DFT results

* Hf4SbN4Br2 (R-3m): r2SCAN+rVV10 shear modulus 31 GPa, Young's modulus 83 GPa
* MgAl2SnSb4 (I-4): r2SCAN+rVV10 shear modulus 24 GPa, Young's modulus 62 GPa
* Nb2MoBe2C4 (R-3m): r2SCAN shear modulus 214 GPa, Young's modulus 515 GPa
* Ge2SeS (Pmn21): r2SCAN+rVV10 shear modulus 22 GPa, Young's modulus 53 GPa
* Cd2SnGe2Te3Se2 (P3m1): r2SCAN shear modulus 16 GPa, Young's modulus 43 GPa
* LaTiSbO6 (P6322): r2SCAN+U shear modulus 50 GPa, Young's modulus 134 GPa
* scheelite-type NaIO4 (I41/a): r2SCAN+rVV10 shear modulus 22 GPa, Young's modulus 55 GPa
* NaFePO4 (P21/c): r2SCAN+U shear modulus 14 GPa, Young's modulus 39 GPa
* TaSiAs (P4/nmm): r2SCAN shear modulus 110 GPa, Young's modulus 271 GPa
* MgZn2O3 (Imm2): r2SCAN shear modulus 44 GPa, Young's modulus 120 GPa
* MgBe2Se3 (Cc): r2SCAN shear modulus 36 GPa, Young's modulus 91 GPa
* InIrS3 (I41/amd): PBEsol shear modulus 32 GPa, Young's modulus 84 GPa
* Be2SiCN4 (I-42m): r2SCAN shear modulus 240 GPa, Young's modulus 563 GPa
* BaCuAs2O7 (P21/c): r2SCAN+U shear modulus 30 GPa, Young's modulus 77 GPa
* PbPtSe3 (P21/m): r2SCAN+rVV10 shear modulus 18 GPa, Young's modulus 47 GPa
* CaZnGaSi5As2 (P-3m1): r2SCAN shear modulus 55 GPa, Young's modulus 135 GPa